Simulation summary

formula  space group  theory  remark  Ir7NiGe4–Ir7NiSn4 mixing energy (C2/m endmembers as reference) [meV/atom]
Ge1 Ir7 Ni1 Sn3  Cm, monoclinic  N12  doubtful: it includes the strain energy of another functional's geometry  19.19